r2SCAN meta-GGA run on Ag4Se2S [C2/m] finished: CIELAB lightness = 65, colour parameter a* = -4, color parameter b* = 0.00, chroma C* = 4
r2SCAN+rVV10 run on Na2SrGeI6 [R3] finished: main component Vzz of the EFG tensor at Sr = 0.184 ×10²¹ V/m², η of the EFG at Sr = 0.00, absolute value of eQV_zz/h at the strontium nucleus = 1.36 MHz, frequency of the uppermost Sr NQR line = 0.226 MHz, main component Vzz of the EFG tensor at Ge = -0.046 ×10²¹ V/m², η of the EFG at Ge = 0.00
r2SCAN+rVV10 run on BaSe3 (barium triselenide) [P-42_1m] finished: elastic constant C11 = 60.3 GPa, elastic constant C12 = 34.4 GPa, elastic constant C13 = 20.7 GPa, elastic constant C33 = 58.9 GPa, elastic constant C44 = 26.2 GPa, elastic constant C66 = 36.1 GPa
r2SCAN meta-GGA run on ZrNi2P2 [P-3m1] finished: unscreened intraband plasma energy = 4.11 eV, lowest unscreened intraband plasma energy over electric-field directions = 3.91 eV, lowest volume plasmon energy Ep = 8.35 eV, solar absorptance αs (opaque) = 46 %, fraction of daylight transmitted by a 10-nm-thick film = 32 %, spectral width of the indefinite-permittivity range = 0.00 eV